DFT results

At the DFT (PBEsol) level, BiVO5 (#15) (+0.75% isotropic strain within the (001) plane) (remark: doubtful) shows an average high-frequency dielectric constant of 5.106 and a static refractive index n(0) averaged over directions of 2.260.